First-principles data

Calculations on Na₄BaCS [P6̄m2] with PBEsol+SOC yield a density of states within about 0.2 eV of the Fermi energy of 0.312 states/eV per atom.
With PBEsol, we obtain for CdZnSi2O6 [R3] (+2% uniaxial strain along [1-100]) a ΔE vs. the undeformed cell of 3.328 meV per atom and a uniaxial stress (+ tensile, − compressive) of 5.686 GPa.
With rSCAN, we obtain for CuSn [R3̄m] a density of states within about 0.2 eV of the Fermi energy of 0.347 states/eV per atom and a mean magnitude of the group velocity on the Fermi surface of 12.56 10⁵ m/s.
Calculations on B2 ZrRu [Pm3̄m] with WC yield a density of states within about 0.2 eV of the Fermi energy of 0.305 states/eV per atom.